We ran r²SCAN+rVV10//rev-vdW-DF2 on Al(CH$_{3}$)$_{3}$/RuAl(110) with mixed Al/Ru termination (remark: the same calculation in rev-vdW-DF2 missed its lab check on binding energies; the slab's lower magnetic state isn't used) and found that its ΔG of adsorption at 200 °C and a pressure of 10 Pa, harmonic adsorbate model is -0.75 eV, its ΔG of adsorption at 300 °C and a pressure of 10 Pa, harmonic adsorbate model is -0.47 eV and its ΔG of adsorption at 400 °C and a pressure of 10 Pa, harmonic adsorbate model is -0.19 eV.